First-principles data

According to DFT (r2SCAN), Si on a lattice site complexed with an interstitial F atom in germanium (at the measured lattice, charge -1, atom: Ge with 1 Si at 2.41 Å, 3 Ge at 2.43 to 2.48 Å and 1 F at 2.74 Å, 2.4 Å from the defect) has a Bader charge of Ge (ground state) of -0.08 e and a change in the Bader charge of Ge (from the perfect crystal) of -0.08 e.